Formula  Symmetry  System  Method  Result
Sr2HgO2Br2  C2/m  -  WC  calculated direct band gap 3.429 eV
GaNb  Cmcm  (010)-plane biaxial strain: -1.5%, cell clamped out of plane  SevenNet-0 (machine-learned potential)  softest optical mode frequency at q = 0 (negative if unstable) 65.74 cm⁻¹